r²SCAN predicts that an O atom (bonded to 1 In and 3 Zn; 2.85 Å from the defect) at an O vacancy (charge +2; the missing O was bonded to 3 In and 1 Zn; nearest metals Zn at 2.4 Å, In at 2.4 Å, In at 2.5 Å, In at 2.7 Å and In at 2.9 Å) in amorphous In-Ga-Zn-O (In:Ga:Zn = 1:3:6) (remark: not checked against measurements; a learned potential made the glass; includes a lasting rearrangement of the glass; without the cell's charged background, about 0.2 eV higher per unit of positive charge; with the core hole its sign may differ) has an initial-state O 1s core-level binding energy shift relative to the O average in the defect-free film of 0.05 eV and an initial-state chemical shift of the O 1s XPS binding energy from the same atom's defect-free value of -0.23 eV.
r²SCAN gives an O atom (neighbours Ga at 1.83 Å (which has 4 O), Zn at 1.95 Å (4 O), Ga at 1.96 Å (3 O); 2.96 Å from the defect) at an O vacancy with one H 2.0 Å away (charge -1; as H on metal; the missing O was bonded to 1 In and 2 Ga; the metals nearest to the vacant site are Ga at 1.5 Å, In at 1.6 Å, Ga at 2.3 Å, Ga at 3.3 Å and Zn at 3.6 Å) in amorphous In-Ga-Zn-O (In:Ga:Zn = 1:4:1) (remark: not checked against measurements; a learned potential made the glass; metals trap two of the electrons, and in HSE06 such forms are almost never as stable as charge +1; without the cell's charged background, about 0.2 eV higher per unit of positive charge; with the core hole its sign may differ) an initial-state O 1s core-level binding energy shift relative to the O average in the defect-free film of 0.41 eV and an initial-state chemical shift of the O 1s XPS binding energy from the same atom's defect-free value of -0.34 eV.